Computed values

MoOCl4 adsorbed on Mo(110) precovered with 23.2 B per nm², 1.12 nm² cell by rev-vdW-DF2 (remark: an adsorbed state may be short-lived) → minimum adsorbate–surface Cl–B distance 1.89 Å, minimum adsorbate–surface O–B distance 1.38 Å, length of the longest Mo-Cl bond within the adsorbed species 2.63 Å, length of the Mo–O bond in the adsorbed state 1.84 Å